DFT results

crystal	system	method	remark	result
aqueous reaction of [B(OH)F2-F]⁻ with H3O⁺ that splits the B-F bond by acid hydrolysis	3 further explicit waters, etchant at 1 mol/L, dissociative path	r2SCAN-D4/SMD//B3LYP-D4	this method missed its lab check	G(reactant complex) − G(separated reactants) at 25 °C 4.2 kJ mol⁻¹; Gibbs energy of the first transition state relative to the separated reactants (B-F breaks and H transfer, 25 °C) 62.9 kJ/mol; ΔG(intermediate) vs. separated reactants (bond broken, site left vacant, 25 °C) 63.6 kJ mol⁻¹; ΔG of the product complex vs. separated reactants (25 °C) 24.2 kJ mol⁻¹
aq. HO2⁻ oxidation of SiH2(OH)-GeH3 (Si-Ge bond, cluster model for SiGe)	3 further explicit waters, etchant at 1 mol/L, multistep oxidation	ωB97M-V/SMD//B3LYP-D4	this method missed its lab check	G(reactant complex) − G(separated reactants) at 25 °C -12.5 kJ mol⁻¹; ΔG of TS1 for Si-O bond formation at 25 °C with respect to the separate reactants 20.8 kJ mol⁻¹; ΔG of the adduct intermediate with respect to the separate reactants at 25 °C -6.7 kJ mol⁻¹; Gibbs free energy change from the free reactants to the second transition state (Ge–O bond forms as the Si–Ge and O–O bonds break and hydrogen is transferred) at 25 °C 15.7 kJ mol⁻¹; ΔG of the product complex vs. separated reactants (25 °C) -458.2 kJ mol⁻¹
Si–O bond cleavage in Si(OH)3-OSiH3 (a cluster model of SiO2) by aqueous F⁻ in the presence of NH4⁺	3 further explicit waters, etchant at 1 mol/L, its parts already together, associative path	ωB97M-V/C-PCM//B3LYP-D4	this method missed its lab check	G(reactant complex) − G(separated reactants) at 25 °C 6.8 kJ mol⁻¹; ΔG of TS1 for Si-F bond formation at 25 °C with respect to the separate reactants 37.8 kJ mol⁻¹; ΔG of the adduct intermediate with respect to the separate reactants at 25 °C 16.0 kJ mol⁻¹; Gibbs free energy change ΔG on going from the separated reactants to the second TS (Si–O scission) at 25 °C 59.1 kJ mol⁻¹; ΔG of the product complex vs. separated reactants (25 °C) 26.4 kJ mol⁻¹
aqueous oxidation of the Si-Si bond of Si(SiH3)(PH2)(OH)-SiH3 (a cluster model of silicon with phosphorus) by HO2⁻	3 further explicit waters, etchant at 1 mol/L, multistep oxidation	LC-ωPBE-D3(BJ)/SMD//B3LYP-D4	this method missed its lab check	G(reactant complex) − G(separated reactants) at 25 °C -16.7 kJ mol⁻¹; ΔG of TS1 for Si-O bond formation at 25 °C with respect to the separate reactants 22.7 kJ mol⁻¹; ΔG of the adduct intermediate with respect to the separate reactants at 25 °C 8.2 kJ mol⁻¹; Gibbs energy at 25 °C of the second activated complex (formation of Si–O, scission of Si–Si and O–O, transfer of hydrogen) taking the separated reactants as zero 44.8 kJ mol⁻¹; ΔG of the product complex vs. separated reactants (25 °C) -530.8 kJ mol⁻¹
aqueous-phase rupture of the Si–O linkage in SiF3-OGe(OH)3, a cluster mimicking the oxide on SiGe, by the OH⁻ anion	3 further explicit waters, etchant at 1 mol/L, associative path	ωB97M-V/C-PCM//B3LYP-D4	this method missed its lab check	G(reactant complex) − G(separated reactants) at 25 °C -27.9 kJ mol⁻¹; Gibbs free energy difference ΔG at 25 °C of transition state 1 (Si-O formation accompanied by H transfer) with respect to the sum of the isolated reactants -15.7 kJ mol⁻¹; G_rel of the 1st intermediate (adduct, T = 25 °C, referenced to separated reactants) -98.9 kJ mol⁻¹; Gibbs energy at 25 °C of the second transition state, where the silicon–oxygen bond forms, referenced to infinitely separated reactants -64.0 kJ mol⁻¹; relative free energy at 25 °C of the adduct formed as the second intermediate, with the sum of the isolated reactants set to zero -62.0 kJ mol⁻¹; ΔG(separated reactants → TS3) at 25 °C with 3 H transfers in TS3 -31.8 kJ mol⁻¹
GeH(SiH3)2-H + H2O (aqueous Ge-H cleavage, SiGe cluster model)	3 further explicit waters, in pure water, direct path with no adduct	LC-ωPBE-D3(BJ)/SMD//B3LYP-D4	this method missed its lab check	G(reactant complex) − G(separated reactants) at 25 °C 20.6 kJ mol⁻¹; activation free energy ΔG‡ for Ge–H scission with Ge–O bond formation and 4 H transfers at 25 °C (referenced to infinitely separated reactants) 189.1 kJ mol⁻¹; ΔG of the product complex vs. separated reactants (25 °C) 30.9 kJ mol⁻¹
hydrolysis of Si(OSiH3)2(OH)–OSiH3 (a cluster mimicking SiO2) at the Si–O bond promoted by H3PO4(aq)	3 further explicit waters, etchant at 1 mol/L, associative path	ωB97M-V/C-PCM//B3LYP-D4	this method missed its lab check	G(reactant complex) − G(separated reactants) at 25 °C 41.9 kJ mol⁻¹; ΔG of TS1 for Si-O bond formation at 25 °C with respect to the separate reactants 58.2 kJ mol⁻¹; ΔG of the adduct intermediate with respect to the separate reactants at 25 °C 58.2 kJ mol⁻¹; free energy at 25 °C of the transition state TS2 for Si–O cleavage with 2-fold H transfer relative to the reactants at infinite separation 68.7 kJ mol⁻¹; ΔG of the product complex vs. separated reactants (25 °C) 28.9 kJ mol⁻¹
aqueous cleavage of the B-O bond of B(OH)2-OSi(OH)3 (a cluster model of borosilicate glass) by H2O2 (keeping its O-O bond)	3 further explicit waters, etchant at 1 mol/L, associative path	PBE0-D3(BJ)/SMD//B3LYP-D4	this method missed its lab check	G(reactant complex) − G(separated reactants) at 25 °C 12.5 kJ mol⁻¹; G_rel of the 1st intermediate (adduct, T = 25 °C, referenced to separated reactants) 41.5 kJ mol⁻¹; relative free energy of the second transition structure (H transfer) at 25 °C, with the sum of the isolated reactants set to zero 53.2 kJ mol⁻¹; relative free energy at 25 °C of the adduct formed as the second intermediate, with the sum of the isolated reactants set to zero 54.9 kJ mol⁻¹; relative Gibbs energy of TS3 (B-O scission, 25 °C, separated reactants = 0) 56.9 kJ mol⁻¹; ΔG of the product complex vs. separated reactants (25 °C) 21.3 kJ mol⁻¹
aqueous cleavage of the Si-O bond of Si(OH)3-OC2H5 (a cluster model of deposited SiO2) by acid hydrolysis with H3O⁺	3 further explicit waters, etchant at 1 mol/L, associative path	ωB97M-V/SMD//B3LYP-D4	this method missed its lab check; probably too high, as the hydronium must stay beside the bond	G(reactant complex) − G(separated reactants) at 25 °C 29.9 kJ mol⁻¹; Gibbs free energy difference ΔG at 25 °C of transition state 1 (Si-O formation accompanied by H transfer) with respect to the sum of the isolated reactants 66.4 kJ mol⁻¹; ΔG of the adduct intermediate with respect to the separate reactants at 25 °C 55.0 kJ mol⁻¹; G_rel of transition state 2 (H transfer and Si–O bond rupture, 25 °C, zero at the isolated reactants) 67.6 kJ mol⁻¹; ΔG of the product complex vs. separated reactants (25 °C) 27.8 kJ mol⁻¹
the aqueous cleavage of the Si-N bond of Si(NH2)2F-NHSiH3 (a cluster model of silicon nitride) by H3PO4	4 further explicit waters, etchant at 1 mol/L, associative path	ωB97M-V/SMD//B3LYP-D4	this method missed its lab check	G(reactant complex) − G(separated reactants) at 25 °C 7.4 kJ mol⁻¹; ΔG of TS1 for Si-O bond formation at 25 °C with respect to the separate reactants 7.6 kJ mol⁻¹; G_rel of the 1st intermediate (adduct, T = 25 °C, referenced to separated reactants) -34.1 kJ mol⁻¹; G(TS2, 2 H transfers) − G(separated reactants) at 25 °C -9.9 kJ mol⁻¹; relative free energy at 25 °C of the adduct formed as the second intermediate, with the sum of the isolated reactants set to zero -57.9 kJ mol⁻¹; TS3 free energy referenced to the free reactants (Si-O bond making, 25 °C) -35.9 kJ mol⁻¹
aqueous cleavage of the B-N bond of B(NH2)(OH)-NHB(NH2)2 (a cluster model of boron nitride) by F⁻	3 further explicit waters, etchant at 1 mol/L, associative path	r2SCAN-D4/SMD//B3LYP-D4	this method missed its lab check	G(reactant complex) − G(separated reactants) at 25 °C 25.3 kJ mol⁻¹; ΔG of TS1 for B-F bond formation at 25 °C with respect to the separate reactants 75.3 kJ mol⁻¹; G_rel of the 1st intermediate (adduct, T = 25 °C, referenced to separated reactants) 63.3 kJ mol⁻¹; relative free energy of the second transition structure (H transfer) at 25 °C, with the sum of the isolated reactants set to zero 74.6 kJ mol⁻¹; relative free energy at 25 °C of the adduct formed as the second intermediate, with the sum of the isolated reactants set to zero 75.5 kJ mol⁻¹; relative Gibbs energy of TS3 (B-N scission, 25 °C, separated reactants = 0) 82.9 kJ mol⁻¹
aqueous cleavage of the Ti-N bond of Ti(OH)3-NHTi(OH)3 (a cluster model of the oxidised surface of a nitride of Ti) by two HF	3 further explicit waters, etchant at 1 mol/L, its parts already together, a path on which the metal first binds the new group	r2SCAN-D4/SMD//B3LYP-D4	this method missed its lab check; includes the metal's uptake of water; the metal may hold too few waters; forms with a further bridge, which can be much lower, were left out	G(reactant complex) − G(separated reactants) at 25 °C -38.8 kJ mol⁻¹; Gibbs free energy difference ΔG at 25 °C of transition state 1 (Ti-F formation accompanied by H transfer) with respect to the sum of the isolated reactants -34.7 kJ mol⁻¹; G(first intermediate) − G(separated reactants) at 25 °C (intermediate with the bond intact and a new non-water group on the metal) -72.7 kJ mol⁻¹; Gibbs energy at 25 °C of the second transition state, where the titanium–fluorine bond forms, referenced to infinitely separated reactants -58.5 kJ mol⁻¹; second-intermediate free energy referenced to the free reactants (bond not yet broken, entering group other than water bonded to the metal, 25 °C) -100.0 kJ mol⁻¹; ΔG of the product complex vs. separated reactants (25 °C) -140.3 kJ mol⁻¹
Si–O scission in Si(OH)3-OH by H2F3⁻(aq)	3 further explicit waters, etchant at 1 mol/L, associative path	ωB97M-V/C-PCM//B3LYP-D4	this method missed its lab check	G(reactant complex) − G(separated reactants) at 25 °C 20.2 kJ mol⁻¹; Gibbs free energy difference ΔG at 25 °C of transition state 1 (Si-F formation accompanied by H transfer) with respect to the sum of the isolated reactants 51.9 kJ mol⁻¹; ΔG of the adduct intermediate with respect to the separate reactants at 25 °C 19.7 kJ mol⁻¹; Gibbs free energy change ΔG on going from the separated reactants to the second TS (Si–O scission) at 25 °C 24.5 kJ mol⁻¹; ΔG of the product complex vs. separated reactants (25 °C) -9.4 kJ mol⁻¹
hydrolytic cleavage of the silicon–carbon bond in Si(OH)3-CH2SiH3 (a molecular model for SiC or SiCO) by liquid water	3 further explicit waters, in pure water, associative path	PBE0-D3(BJ)/SMD//B3LYP-D4	this method missed its lab check	G(reactant complex) − G(separated reactants) at 25 °C 8.1 kJ mol⁻¹; ΔG of the adduct intermediate with respect to the separate reactants at 25 °C 105.2 kJ mol⁻¹; Gibbs free energy of TS2 (Si–C bond cleavage with 2 H transfers) relative to the separated reactants at 25 °C 175.5 kJ mol⁻¹; ΔG of the product complex vs. separated reactants (25 °C) -65.1 kJ mol⁻¹
Si-H cleavage by HF2⁻(aq) in Si(SiH3)(OH)2-H (cluster model for Si)	3 further explicit waters, etchant at 1 mol/L, associative path	PBE0-D3(BJ)/SMD//B3LYP-D4	this method missed its lab check	G(reactant complex) − G(separated reactants) at 25 °C 4.2 kJ mol⁻¹; ΔG of TS1 for Si-F bond formation at 25 °C with respect to the separate reactants 50.0 kJ mol⁻¹; ΔG of the adduct intermediate with respect to the separate reactants at 25 °C 29.3 kJ mol⁻¹; G(TS2) − G(separated reactants) for the Si–H bond-breaking and H-transfer step at 25 °C 42.9 kJ mol⁻¹; ΔG of the product complex vs. separated reactants (25 °C) -79.1 kJ mol⁻¹
the aqueous cleavage of the Si-N bond of Si(NH2)(OH)2-NHSiH3 (a cluster model of silicon nitride) by water	3 further explicit waters, in pure water, associative path	PBE0-D3(BJ)/SMD//B3LYP-D4	this method missed its lab check	G(reactant complex) − G(separated reactants) at 25 °C 10.5 kJ mol⁻¹; relative Gibbs free energy of TS1 (Si-O bond forming and 2 H transfers, 25 °C, separated reactants set to zero) 44.7 kJ mol⁻¹; G_rel of the 1st intermediate (adduct, T = 25 °C, referenced to separated reactants) -8.2 kJ mol⁻¹; relative free energy of the second transition structure (H transfer) at 25 °C, with the sum of the isolated reactants set to zero 25.5 kJ mol⁻¹; relative free energy at 25 °C of the adduct formed as the second intermediate, with the sum of the isolated reactants set to zero 26.7 kJ mol⁻¹; G_rel of the 3rd intermediate (adduct, T = 25 °C, zero at isolated reactants) 14.7 kJ mol⁻¹